Calculated properties

MgGaAlSe2STe (P1)
functional: PET-OMAD-S+D3(BJ) (machine-learned potential)
transverse elastic wave velocity in the polycrystal: 2.142 km/s
Θ$_D$ (elastic): 244.9 K

Al$_3$SbTe$_2$ (Immm)
functional: PBEsol
remark: without LO-TO splitting
highest-frequency Γ mode without LO–TO splitting: 225 1/cm

Ba$_2$GeO$_4$ (Pnma)
functional: PBEsol
max. Γ phonon freq. (computed cell): 746.9 1/cm

Ga$_2$Ag$_2$S$_3$Te (C2)
functional: r2SCAN
lowest q = 0 optical phonon frequency ν$_{opt}$ (minus sign if imaginary): 24.29 1/cm